Calculated properties

Within r²SCAN, arsenopyrite-type RuSbS is found to have a CBM effective mass of 1.80 mₑ.
Within r2SCAN+U, Ba3FeRhO6 in R-3c is found to have a CBM effective mass of 31.00 mₑ.